{"compound": "MgCu4In", "space_group": "F-43m", "observed": "a = 7.059 Å (X-ray diffraction)", "method": "r2SCAN", "cell length a [Å]": 6.986}
{"compound": "ordered Hf₁.₅Zr₀.₅Co₂Zn", "space_group": "C2", "method": "PET-OMat-S (machine-learned potential)", "E_f [eV/atom]": -0.38}
{"compound": "Cs2NbSeCl5", "space_group": "I4mm", "system": "S substituting for Se, 1 in 4", "method": "HSE06", "computed maximum gap around the Fermi energy [eV]": 2.711, "computed energy gap between occupied and unoccupied states [eV]": 2.711}
{"compound": "Hf₃RhS₆", "space_group": "R3̄", "method": "PBEsol", "cell volume per atom [A^3/atom]": 18.5}
{"compound": "Ti₂CrCN₂", "space_group": "Immm", "method": "PBEsol", "density of states N(E) averaged over approximately E_F ± 0.4 eV [states/eV per atom]": 0.439, "spin polarization P close to the Fermi level [%]": 17.95, "highest spin magnetic moment among all atomic sites [Bohr magnetons]": 1.773}
{"compound": "VSnS₃Se", "space_group": "Ima2", "system": "Cl_Se center, 25% Cl substitution", "method": "HISS", "total spin moment m_s of the cell [Bohr magnetons]": 5.002, "highest spin magnetic moment among all atomic sites [Bohr magnetons]": 1.820}
{"compound": "SrGa₆", "space_group": "P4/mmm", "system": "Bᵢ⁰ center, in the gallium-rich limit, using a cell of 28 atoms", "method": "rMS-RPBEl", "remark": "doubtful: it includes the strain energy of another functional's geometry", "defect formation enthalpy ΔH_f [eV]": 2.97}
{"compound": "Pb₃SeTe₂", "space_group": "Immm", "method": "PBEsol", "computed lowest direct band-gap energy E_dir [eV]": 0.401}
{"compound": "V4CrMn3", "space_group": "P4/mmm", "method": "PBEsol", "incompressibility [GPa]": 258}
{"compound": "MgHf₄Zr₅", "space_group": "P4/mmm", "method": "SOGGA", "computed band gap [eV]": 0.00}
{"compound": "Ge₅Si₂C", "space_group": "Pm", "method": "r2SCAN", "cell length a [Å]": 6.541, "length of lattice vector b [Å]": 3.785, "unit cell dimension c [Å]": 6.578}
{"compound": "Ga₃PAs₂", "space_group": "C222₁", "system": "As_Ga⁰ center (next to 2 As and 2 P), 24-atom simulation cell", "method": "LDA", "computed energy gap between occupied and unoccupied states [eV]": 0.000}